- LuMgNi4Sn2 [No. 166]: r²SCAN net magnetization 0.00 μB per atom
- Fe3InTe3 [No. 12]: r²SCAN net magnetization 0.00 μB per atom
- PbThO4 [No. 88]: HSE net magnetization 0.00 μB per atom
- ScNbN2 [No. 194]: LDA net magnetization 0.00 μB per atom